Computed values

1. Hf3Ta4N7 (No. 12): r2SCAN meta-GGA elastic Debye temperature 456.1 K
2. Ra2Sr2SiGe (P-4m2): HSE12s (remark: doubtful) hole mass (harmonic mean over directions) 0.529 m_e
3. AlCl3 (P21/c), at 8 GPa: HSE06+D3(BJ) calculated band gap 5.43 eV
4. VRuCoIn (P4mm): mBEEF magnetic moment 0.30 μB per atom